Calculated properties

hybrid DFT (HSE06) run on tetragonal rutile stannic oxide, nearest-neighbor V(O)–N(O) pair, charge +2, spin 1/2, about C2v symmetry, nucleus: Sn with 4 O at 1.96 to 2.04 Å and 1 N at 2.07 Å, 2.07 Å from the atom with the most spin, mean of 2 alike (remark: the isotropic part lacks core polarization) finished: tin-119 hyperfine tensor eigenvalue with the smallest absolute value = 430 MHz, ¹¹⁹Sn HFC tensor principal value (second largest in magnitude) = 430 MHz, A(¹¹⁹Sn) principal value (largest in magnitude) = 462 MHz